Computed values

SiCl₄(ads) → SiCl₃(ads) + Cl(ads) on MoSi₂(112) (tetragonal, Si termination, Br precoverage 6.5 nm⁻²), slab cell with a surface area of 1.24 nm² / rev-vdW-DF2 (remark: the layer has a lower arrangement that the search missed; the surface itself rearranges; the layer rearranges into a higher form than its reference, and a lower one may exist) / TS Si···Cl distance (bond cleavage): 2.51 Å / imaginary frequency of the transition state (magnitude, rigid slab): 40 cm-1 / net Bader charge on the adsorbate in the activated complex: -0.66 e / ZPE(TS) − ZPE(reactant state): -0.02 eV
surface reaction SiCl₂I(ads) → SiClI(ads) + Cl(ads) on ScSi(010) with mixed Sc/Si termination (c < a < b) / rev-vdW-DF2 / TS Si···Cl distance (bond cleavage): 2.77 Å / imaginary frequency of the transition state (magnitude, rigid slab): 99 cm-1 / net Bader charge on the adsorbate in the activated complex: -1.25 e / ZPE(TS) − ZPE(reactant state): -0.01 eV